Simulation summary

NaTmF4 in No. 141 / DFT (r2SCAN) / volumetric mass density 5.95 g/cc / energy relative to competing phases 17 meV atom⁻¹
Pd6SiAs2 in P-62m / DFT (r2SCAN) / volumetric mass density 10.02 g/cc / energy relative to competing phases -13 meV atom⁻¹ / atomisation energy per atom 4.40 eV per atom / N(E_F) 0.46 per eV per atom
KCu2NbS4 in Ama2 / DFT (r2SCAN) / volumetric mass density 3.41 g/cc / energy relative to competing phases -8 meV atom⁻¹ / atomisation energy per atom 4.36 eV per atom
Pd2TlIn2 in No. 164 / DFT-PBE / volumetric mass density 9.92 g/cc / energy relative to competing phases 80 meV atom⁻¹ / atomisation energy per atom 3.13 eV per atom / N(E_F) 0.31 per eV per atom